First-principles data

crystal  functional  remark  thermodynamic energy threshold E_thr at 0 K [eV]
dissociative electron attachment to gas-phase BiF3 yielding BiF2⁻ + F  ωB97M-V//ωB97X-D3(BJ)  not checked against measurements; a ground state's spin is unsure  2.61